Simulation summary

* α-AlF3(01-12), five-coordinated site, ligand transfer F* + GaCl3 → Cl* + GaFCl2, which hands Cl to a top Al atom (originally bonded to 5 F), in-plane supercell area: 1.92 nm2: r²SCAN+rVV10 (remark: not checked against measurements; the ligand ends on another atom) reaction energy (from the most strongly bound state found to the separated products) 2.82 eV
* uncovered Ge(100)-p(2×2) with buckled surface dimers, reaction Sn(NMe2)4 → Sn(NMe2)3* + NMe2* (dissociative adsorption), 1.28 nm² simulation cell: rev-vdW-DF2//r²SCAN+rVV10 (remark: not checked against measurements) reaction energy (from the separated reactants to the product) -3.27 eV, reaction energy (from the separated reactants to the product, at the best site found) -3.63 eV
* scission of CH2OH* into CH2* and OH* on Al-terminated ZrAl3 (110) in the D0₂₃ (ZrAl3-type) structure: RPBE//rev-vdW-DF2 (remark: not checked against measurements) reaction energy (each species adsorbed separately) -1.81 eV
* fluorinated wurtzite ZnO(0001), with 5.6 bridging F per nm², etch step *ZnF2 + *O + HF(g) + HF(g) → *ZnF2-F + *O-H + HF(g), where F is shared with Zn and Zn (HF splitting its H-F bond over ZnF2 and O, with a second HF as the proton's relay), 1.08 nm² cell: r²SCAN+rVV10 (remark: not checked against measurements; other bonds change too; the polar slab has an unscreened field; the product isn't quite the equation's) reaction energy (from the separated reactants to the separated products) -0.88 eV, reaction energy (from the separated reactants to the adsorbed products, before desorption) -1.85 eV, desorption energy of the gaseous product 0.97 eV
* the reaction SiI3N(C(CH3)(NCH(CH3)2))(CH(CH3)2)* → iPr-amd* + SiI3* on Co/Si-terminated CoSi2(110), iPr-amd: N,N'-diisopropylacetamidinate: r²SCAN+rVV10//rev-vdW-DF2 (remark: not checked against measurements; a lower, chelated state may have been missed) reaction energy (each species adsorbed separately) -2.31 eV
* hydroxylated m-ZrO2(001) with 7.5 bridging OH per nm², etch step HBr(g) → Br (on 1 Zr) + H (on 1 O) (HBr splitting its H-Br bond, starting over Zr and O), lateral cell size: 1.07 nm²: HSE06-D3(BJ)//r²SCAN+rVV10 (remark: not checked against measurements) reaction energy (from the separated reactants to the product) -1.71 eV
* reaction CN* → C* + N* on Al/Co-terminated CoAl(110) precovered with 6.6 AlCl per nm², periodic surface cell of 0.91 square nanometres: rev-vdW-DF2 (remark: not checked against measurements; an adsorbed state may be short-lived) reaction energy (each species adsorbed separately) 0.38 eV
* *CH2CHCH → *CHCHCH + *H on Mo5Si3(110) (Si-terminated): RPBE//rev-vdW-DF2 (remark: not checked against measurements) reaction energy (each species adsorbed separately) -0.04 eV
* a-HfSiO4, reaction Si-O + HBr → Si-Br + H-O of one molecule with one Si-O bond, one site chosen for a low-lying TS, bond length 1.61 Å, attacked Si neighbors: 4 O, leaving O neighbors: 1 Si + 1 Hf, Si–O–Hf angle: 109°: rev-vdW-DF2 on r²SCAN+rVV10 geometries (remark: the same calculation in r2SCAN+rVV10 missed its lab check on reaction energies; a learned potential made the glass; other bonds change too; the search is unsure in glasses with a metal; the attacked bond doesn't fully break) reaction energy (from the free gas and the empty glass, negative if favourable) 0.31 eV
* a-TeO2, reaction Te-O + H2O → Te-OH + H-O of one molecule with one Te-O bond, for one 1.88 Å Te–O bond selected for low product energy, attacked Te coordinated by 3 O, leaving O by 2 Te, Te–O–Te angle 129°: PBE0-D3(BJ) on r²SCAN+rVV10 geometries (remark: the same calculation in r2SCAN+rVV10 missed its lab check on reaction energies; a learned potential made the glass; the molecule splits at another bond first; the attacked bond doesn't fully break) reaction energy (from the free gas and the empty glass, negative if favourable) -0.67 eV
* reaction CHNH2* → NH2* + CH* on Al/Cu-terminated θ-CuAl2(101): r²SCAN+rVV10//rev-vdW-DF2 (remark: not checked against measurements) reaction energy (each species adsorbed separately) -0.83 eV
* the reaction RhO(CH2CHCHCH2)* → Rh(CH2CHCHCH2)* + O* on Rh(100): r²SCAN+rVV10//rev-vdW-DF2 (remark: this method puts whole depositions too far uphill) reaction energy (each species adsorbed separately) -0.01 eV
* reaction Al(acac)(CH3)* → Al(acac)* + CH3* on Al-terminated Ni2Al3(10-11), acac: acetylacetonate: rev-vdW-DF2 (remark: this method puts whole depositions too far uphill) reaction energy (each species adsorbed separately) 0.38 eV
* Al(acac)(CH3)* = Al(CH3)* + acac* over Ru(10-11), acac: acetylacetonate: optB88-vdW//rev-vdW-DF2 (remark: this method puts whole depositions too far uphill) reaction energy (each species adsorbed separately) 0.47 eV
* H-covered GaN(0001) with a 2×2 N-adatom reconstruction, reaction NH2(g) + H* → NH3(g) (abstraction by a radical) at a surface N adatom, 1.05 nm² simulation cell: HSE06-D3(BJ)//r²SCAN+rVV10 (remark: not checked against measurements) reaction energy (from the separated reactants to the separated products) 0.10 eV
* Al(CH3)3* dissociation to Al(CH3)2* and CH3* on the Al-terminated RuAl(100) surface at a precoverage of 13.0 F nm⁻², periodic surface cell of 1.07 square nanometres: r²SCAN+rVV10//rev-vdW-DF2 (remark: this method puts whole depositions too far uphill; the surface itself rearranges; the layer rearranges into a higher form than its reference, and a lower one may exist) reaction energy (each species adsorbed separately) -1.01 eV